C1b RhMnSb, (110) facet, 10.6 Å film by WC -> theoretical band gap 0.00 eV
Ga3NiMg2 (Cmcm) by HSE06 hybrid DFT -> theoretical band gap 0.00 eV